DFT results

| formula | system | method | remark | quadrupole coupling C_Q of ⁷¹Ga [MHz] |
|---|---|---|---|---|
| low-density amorphous structure of InGaZnO4 at 4.75 grams per cubic centimetre | Ga atom (bonded to 4 O at 1.81 to 1.90 Å) (the higher in coupling of 2 such), non-defective cell, melt-quench realization 6 | HSE06 on r2SCAN geometries | such values missed their lab check; a learned potential made the glass | 19.2 |